Simulation summary

F-covered SiO<sub>2</sub>(0001) (α-quartz, 9.7 F/nm²), etch step (*O)2SiF2 + CF4(g) → (*O)SiF3 + *OCF3 (CF4 breaking the Si-O back bond), cell area 1.44 nm²; r2SCAN+rVV10; change in the cell's outward dipole (at the transition state, from the surface before the step) 0.78 e Å; change in the cell's outward dipole (with the products adsorbed, from the surface before the step) -0.05 e Å
Si(100)-(2×1), with one Cl on each dimer atom, etch step Cl2(g) → Cl (on the site's neighbour Si) + Cl (on the site's own Si), with the surface's Si-Si parted (the first reaction of Cl2 near the Si-O back bond of (*O)(*Si)(*SiCl)SiCl; O inserted in one of its back bonds), 1.18 nm² cell; r2SCAN+rVV10; change in the cell's outward dipole (at the transition state, from the surface before the step) -0.11 e Å; Hirshfeld charge of the reacting Si atom (at the transition state) 0.26 e; change in the cell's outward dipole (with the products adsorbed, from the surface before the step) 0.03 e Å
β-Si<sub>3</sub>N<sub>4</sub>(0001) (F: 6.0 nm⁻², NH: 6.0 nm⁻²), etch step (*N)2SiF2 + HF(g) → (*N)SiF3 + *NH (HF breaking the Si-N back bond; once the site has reacted with 1 HF; the site also has a dative bond to *NH2), cell area 1.50 nm²; r2SCAN+rVV10; change in the cell's outward dipole (at the transition state, from the surface before the step) -0.13 e Å
clean (11-20)-oriented GaN surface, reaction GeH4(g) → GeH3* + H* (dissociative adsorption; GeH3 goes to the Ga atom and H to the N atom) at two bonded surface atoms (bare Ga and bare N), cell area 1.14 nm²; r2SCAN+rVV10; change in the cell's outward dipole (with the products adsorbed, from the surface before the step) -0.07 e Å